We ran r2SCAN meta-GGA on Ge3Si2C [P3m1] (biaxial ε_∥ = +1%, (10-10) plane) (remark: without LO-TO splitting) and found that its highest zone-center phonon frequency is 735 cm-1.
We ran r2SCAN meta-GGA on TaFePtPd [I-4m2] ((001) in-plane biaxial strain of +2%, no out-of-plane cell relaxation) (remark: without LO-TO splitting) and found that its highest zone-center phonon frequency is 170 cm-1.
We ran N12 on CaZnSi3 [I4mm] and found that its density of states within about 0.2 eV of the Fermi level is 0.276 states/eV per atom.
We ran DFT (PBEsol) on HgBe3S3Se [R3m] (-2% uniaxial strain along [11-20]) and found that its lowest optical phonon at the zone centre (negative if imaginary) is 35.43 cm⁻¹.
When MgGa2SiN4 [I-42m] (biaxial ε_∥ = +3%, (001) plane) is calculated with HSE06 hybrid DFT, the calculated smallest direct gap is 4.041 eV.
We ran DFT (PBEsol) on Ga3AlAsP3 [Pmm2] and found that its volume is 20.8 Å³/atom.
When Ca2CuSi [Fm-3m] is calculated with HSE06 hybrid DFT, the formation energy is -0.23 eV/atom.
When ScAg5 [P4/mmm] is calculated with HSE06 hybrid DFT, the bulk modulus is 86 GPa.
When La4Cu3Ge [Pmm2] (+1.6% biaxial strain in the (001) plane) is calculated with PET-MAD-S 1.6 (machine-learned potential), the energy relative to the unstrained cell is 2.847 meV/atom and the mean in-plane stress, positive in tension is 1.177 GPa.
When CdSiN2 [I-42d] (under 15 GPa pressure) is calculated with r2SCAN meta-GGA, the lattice constant a is 4.719 Å, the lattice constant c is 7.894 Å, the density is 6.367 g/cm³ and the mean distance to the nearest neighbour is 1.841 Å.
When Pb4Ge2SeTe5 [P3m1] is calculated with HSE06 hybrid DFT, the calculated band gap is 0.83 eV.
When RaSnO3 [Pm-3m] is calculated with r2SCAN meta-GGA, the mean electron effective mass is 0.16 m_e.